Calculated properties

formula; space group; theory; magnetic moment per atom [μB/atom]
hexagonal LaGaWO6; P6_3/m; r²SCAN; 0.0
Cu2MgGeSe4; Pmn21; r2SCAN+rVV10; 0.0
Y2CoSnO6; Ibca; r2SCAN+U+rVV10; 0.0
cubic CsPbAsSe3; P2_13; r2SCAN+rVV10; 0.0